Computed values

At the hybrid DFT (HSE06) level, the (010) surface of orthorhombic CaTiO3 (space group Pnma) (ending in O over Ti, from the bulk band edges) shows an electron affinity (EA) of 3.7 eV.
At the hybrid DFT (HSE06) level, Sr2P2S6 (010) (space group P21/c) (S termination above S, from the bulk band edges) shows an electron affinity (EA) of 2.6 eV.
According to hybrid DFT (HSE06), K6Ti2O7 (001) (space group P21/c) (O termination above K and TiO, from the bulk band edges) has an electron affinity (EA) of 0.7 eV.
At the r2SCAN+rVV10 level, Ca3As4 (101) (space group Fdd2) (As termination above As and Ca, from the bulk band edges) shows an electron affinity (EA) of 3.6 eV.
At the hybrid DFT (HSE06) level, CsBi2Br7 (001) (space group P-1) (Br termination above Br and Bi, from the bulk band edges) shows an electron affinity (EA) of 4.0 eV.
According to DFT (r2SCAN), the (001) surface of ScAlO3 perovskite (space group Pnma) (ending in O over 2 O and Sc, from the bulk band edges) has an electron affinity (EA) of 1.5 eV.
At the hybrid DFT (HSE06) level, Ba2CuF6 (311) (space group Cmce) (F termination above 2 F, from the bulk band edges) shows an electron affinity (EA) of 3.0 eV.
At the hybrid DFT (HSE06) level, Cs2P3 (001) (space group Fmmm) (half a layer of Cs termination above P, from the bulk band edges) (remark: The ionisation energy lies outside the usual range, so it may be wrong) shows an electron affinity (EA) of 0.2 eV.
According to hybrid DFT (HSE06), CsHg5Cl11 (110) (space group C2/m) (Cl termination above HgCl, from the bulk band edges) has an electron affinity (EA) of 4.1 eV.
According to hybrid DFT (HSE06), cubic K2Sn2O3 (211) (O (out of KSnO) termination above Sn, from the bulk band edges) has an electron affinity (EA) of 1.5 eV.
According to DFT (r2SCAN), Sr5CaO6 (111) (space group C2/m) (Sr2O2 termination above SrCaO2, from the bulk band edges) has an electron affinity (EA) of 0.1 eV.
At the hybrid DFT (HSE06) level, the (100) surface of C5H6N3NaO7 (space group P21/m) (ending in 2 H over H2O4, from the bulk band edges) shows an electron affinity (EA) of 3.5 eV.
At the hybrid DFT (HSE06) level, the (001) facet of nickel niobate (NiNb2O6) (space group P42/mnm) (half a layer of NiO2 termination above NbO2, from the bulk band edges) shows an electron affinity (EA) of 3.5 eV.
According to hybrid DFT (HSE06), SrRuTaO6 (0001) (space group P312) (half a layer of Sr termination above 3 O, from the bulk band edges) has an electron affinity (EA) of 2.3 eV.
At the hybrid DFT (HSE06) level, the (110) facet of strontium zirconium oxide (SrZrO3) (space group Cmcm) (2 O termination above O, from the bulk band edges) shows an electron affinity (EA) of 1.9 eV.
At the hybrid DFT (HSE06) level, Ba4InIrO8 (041) (space group Cmmm) (BaO termination above In and 2 O, from the bulk band edges) shows an electron affinity (EA) of 2.4 eV.
According to hybrid DFT (HSE06), the (33-1) surface of Mg2HgTe3 (space group Cc) (ending in Mg2HgTe3 over Mg2HgTe3, from the bulk band edges) has an electron affinity (EA) of 3.9 eV.
According to hybrid DFT (HSE06), alpha-cobalt metavanadate (010) (half a layer of CoV2O6 termination above CoV2O6, from the bulk band edges) has an electron affinity (EA) of 4.8 eV.
At the hybrid DFT (HSE06) level, Ag2AlBS4 (102) (space group I-4) (S termination above Ag2AlBS, from the bulk band edges) shows an electron affinity (EA) of 3.3 eV.
At the r2SCAN+U level, the (11-23) surface of TbFe3(BO3)4 (space group R32) (ending in O (out of BO) over half a plane of B, Tb, O (out of 3 O), O, O, half a plane of Fe, BO, 2 O, half a plane of O and Fe, from the bulk band edges) (remark: 4f levels left out) shows an electron affinity (EA) of 4.4 eV.
According to hybrid DFT (HSE06), La3MnGa5O14 (10-11) (space group P321) (half a layer of Ga termination above 2 O, from the bulk band edges) has an electron affinity (EA) of 2.7 eV.
At the hybrid DFT (HSE06) level, Ag2SiS3 (010) (space group Cc) (S termination above SiS, from the bulk band edges) shows an electron affinity (EA) of 3.7 eV.
At the r2SCAN+rVV10 level, the (100) facet of magnesium amidoborane monoammoniate (Mg(NH3)(H5BN)2) (space group P21/c) (half a layer of H termination above half a layer of H, N, half a layer of H and B, from the bulk band edges) shows an electron affinity (EA) of -0.2 eV.
According to hybrid DFT (HSE06), Ba2RuF8 (110) (space group C2/m) (F termination above Ba, from the bulk band edges) has an electron affinity (EA) of 3.9 eV.